DFT results

We ran r2SCAN on NiRu2 (#63) and found that its interband ε2 (0.5 eV) is 127, its interband ε2 (0.75 eV) is 95, its interband ε2 (1 eV) is 85, its interband ε2 (1.25 eV) is 74, its interband ε2 (1.5 eV) is 66 and its interband ε2 (2 eV) is 51.
When Ba3Ag3Zn8 (#71) is calculated with r2SCAN, the interband ε2 (3 eV) is 9.0 and the interband ε2 (5 eV) is 4.0.
We ran r2SCAN on Zr5InSb2 (#140) and found that its interband ε2 (3 eV) is 11 and its interband ε2 (5 eV) is 9.4.
When La7Al (#225) is calculated with r2SCAN, the interband ε2 (0.5 eV) is 162, the interband ε2 (0.75 eV) is 96, the interband ε2 (1 eV) is 80, the interband ε2 (1.25 eV) is 46, the interband ε2 (1.5 eV) is 30 and the interband ε2 (2 eV) is 25.
We ran r2SCAN on AuP2 (#15) and found that its interband ε2 (3 eV) is 15 and its interband ε2 (5 eV) is 11.
When CaGa2Ge2 (#164) is calculated with r2SCAN, the interband ε2 (3 eV) is 29 and the interband ε2 (5 eV) is 9.1.
When Ca4PtAg2 (#166) is calculated with r2SCAN, the interband ε2 (3 eV) is 6.1 and the interband ε2 (5 eV) is 3.5.
When InGeTe (R-3m) is calculated with r2SCAN+rVV10, the interband ε2 (3 eV) is 12 and the interband ε2 (5 eV) is 9.6.